Calculated properties

- CaFeAsF (space group P4/nmm), at 300 K: r2SCAN cubic anharmonicity of the forces at classical thermal amplitudes as a percentage of the harmonic term 20, four-phonon share of heat-carrying phonon scattering in per cent 11, coherence contribution to lattice thermal conductivity in percent 2
- CsGeTaS5 (space group P-1): r2SCAN+rVV10 volume per atom 25.9 Å3/atom
- double perovskite La2MgPtO6, temp. 600 K: r2SCAN lattice thermal conductivity along the a axis within a single 100 nm grain 2.2 W m⁻¹ K⁻¹, κ_L ∥ b (within one 100 nm grain) 2.0 W m⁻¹ K⁻¹, intragrain lattice thermal conductivity along c for a grain size of 100 nm 2.2 W m⁻¹ K⁻¹
- LaBiO3 (space group R-3, No. 148), conduction electrons: HSE06 with spin–orbit coupling S at carrier concentration 1e+18 cm⁻³ and T = 900 K -700 μV/K, S at carrier concentration 1e+19 cm⁻³ and T = 900 K -502 μV/K, S at carrier concentration 1e+20 cm⁻³ and T = 900 K -310 μV/K, S at carrier concentration 1e+21 cm⁻³ and T = 900 K -148 μV/K
- K2PdAs2 (space group Cmcm, No. 63): r2SCAN+rVV10 As rms displacement from equilibrium along a, ⟨u_a²⟩^(1/2), at 298 K 0.132 Å, b-axis RMS displacement of As at 298 K 0.142 Å, square root of the c-axis mean-square displacement (MSD) of As at 298 K 0.127 Å
- HfFeRuSi (space group F-43m, No. 216): r2SCAN high-frequency relative permittivity 25.3, ε_ion 23.7, n 5.03, birefringence δ 0.000, reflectivity below the band gap 0.446, electronic polarizability volume 11.6 Å³ per formula unit
- Cs3BiSe3 (space group P213, No. 198): r2SCAN+rVV10 average phonon frequency of the Cs atoms 55 cm-1, average phonon frequency of the Bi atoms 82 cm-1, average phonon frequency of the Se atoms 106 cm-1
- Ag2Cu2TiS4 (space group I-42m): r2SCAN k²_max (thickness-shear mode) 7.0 %, thin-film piezo coefficient e31f (max.) 0.42 C m⁻², highest piezoelectric harvester figure of merit 2.2 GPa
- CoSO4 (space group Pnma), at 300 K: r2SCAN+U lattice thermal conductivity along the a axis within a single 100 nm grain 2.6 W m⁻¹ K⁻¹, κ_L ∥ b (within one 100 nm grain) 2.4 W m⁻¹ K⁻¹, intragrain lattice thermal conductivity along c for a grain size of 100 nm 2.1 W m⁻¹ K⁻¹
- Ba3In2O5Te (space group P4/mmm, No. 123), holes in the valence band: HSE06 with spin–orbit coupling S at carrier concentration 1e+18 cm⁻³ and T = 300 K 486 μV/K, S at carrier concentration 1e+19 cm⁻³ and T = 300 K 288 μV/K, S at carrier concentration 1e+20 cm⁻³ and T = 300 K 102 μV/K, S at carrier concentration 1e+21 cm⁻³ and T = 300 K 73 μV/K
- LaHICl (space group P63mc, No. 186), temp. 300 K: r2SCAN+rVV10 median phonon mean free path for heat conduction 39 nm, median velocity of the phonons responsible for heat conduction 2.0 km s⁻¹, median lifetime of heat-carrying phonons 16 ps
- delafossite LaCuO2 (space group R-3m, No. 166), XPS O 1s signal: HSE06 binding energy E_B (E_VBM = 0) 527.34 eV
- Ge(PO4)F (space group Pnma, No. 62): r2SCAN high-frequency relative permittivity 2.78, ε_ion 4.65, n 1.67, birefringence δ 0.073, reflectivity below the band gap 0.063, electronic polarizability volume 6.81 Å³ per formula unit
- LiAg3O2 (space group Ibam, No. 72), conduction electrons: r2SCAN with spin–orbit coupling (remark: The undoped crystal's own electrons and holes change the coefficient by 10 μV/K or more up to 10¹⁸ per cm³ at 900 K, and the second set's often at heavier doping and lower temperature too. Those values hang on the gap, and on giving electrons and holes the same relaxation time. r2SCAN usually makes a gap too narrow. HSE06 gives these bands a gap of 1.83 eV) peak relaxation-time-normalized power factor at 300 K 4.6 ×10¹⁰ W/(m K² s), peak relaxation-time-normalized power factor at 600 K 12 ×10¹⁰ W/(m K² s), peak relaxation-time-normalized power factor at 900 K 22 ×10¹⁰ W/(m K² s)
- Cr3(PO4)2 (space group P21/c, No. 14): r2SCAN+U upper limit of the phonon spectrum 1194 cm-1, average phonon frequency ⟨ω⟩ 469 cm-1, T_D derived from the average phonon frequency 900 K, widest gap in the phonon density of states 274 cm-1, E_ZPE 87.2 meV/atom, heat capacity per unit mass at constant volume and 298 K 0.627 J g⁻¹ K⁻¹
- LaMnSbO6 (space group P312, No. 149): r2SCAN+U nearest-neighbour bond length d(Mn–O) 1.91 Å, nearest-neighbour bond length d(Sb–O) 1.98 Å, nearest-neighbour bond length d(La–O) 2.45 Å
- Sr3Al2As4 (space group C2/c), at 600 K: r2SCAN+rVV10 frequency ω at which the normalized cumulative κ_L reaches 50% 39 cm-1, frequency ω at which the normalized cumulative κ_L reaches 90% 124 cm-1
- Ag3Cu3P2S8 (space group P1, No. 1): r2SCAN (remark: signs depend on the cell's orientation) electronic contribution to the electro-optic coefficient r11 -1.46 pm/V, electronic contribution to the electro-optic coefficient r21 0.96 pm/V, electronic contribution to the electro-optic coefficient r62 0.92 pm/V, electronic contribution to the electro-optic coefficient r31 0.66 pm/V, electronic contribution to the electro-optic coefficient r53 0.62 pm/V, electronic contribution to the electro-optic coefficient r51 -0.72 pm/V
- MnScF7 (space group P21, No. 4): r2SCAN+U (remark: without LO-TO splitting) ω_max(Γ) 708 cm-1
- PrZn2 (space group Imma, No. 74): r2SCAN Pr rms displacement from equilibrium along a, ⟨u_a²⟩^(1/2), at 298 K 0.101 Å, b-axis RMS displacement of Pr at 298 K 0.102 Å, square root of the c-axis mean-square displacement (MSD) of Pr at 298 K 0.110 Å, Zn rms displacement from equilibrium along a, ⟨u_a²⟩^(1/2), at 298 K 0.101 Å, b-axis RMS displacement of Zn at 298 K 0.120 Å, square root of the c-axis mean-square displacement (MSD) of Zn at 298 K 0.104 Å
- Ag2HgSnTe2Se2 (space group Fmm2, No. 42): r2SCAN+rVV10 (remark: has imaginary modes; without LO-TO splitting) ω_max(Γ) 209 cm-1
- Ag2Al2TeSe3 (space group C2), at 300 K: r2SCAN+rVV10 lattice thermal conductivity along the a axis within a single 100 nm grain 0.57 W m⁻¹ K⁻¹, κ_L ∥ b (within one 100 nm grain) 0.60 W m⁻¹ K⁻¹, intragrain lattice thermal conductivity along c for a grain size of 100 nm 0.64 W m⁻¹ K⁻¹
- Ga3AsSe3 (space group Cm, No. 8): r2SCAN+rVV10 and r2SCAN (remark: signs depend on the cell's orientation) e11 0.09 C m⁻², e12 0.13 C m⁻², e13 0.01 C m⁻², e15 0.09 C m⁻², e24 0.17 C m⁻², e26 0.13 C m⁻²
- HfGeTe4 (space group Cmc21, No. 36), temp. 600 K: r2SCAN+rVV10 median group velocity v_g of the heat carriers in the most thermally resistive direction 1.1 km s⁻¹, median τ_ph (heat carriers, lowest-κ direction) 44 ps